Calculated properties

CsClF2 (Pnnm) was studied in r2SCAN meta-GGA, where its energy separation ΔE to the next valence band equals 0.00 eV.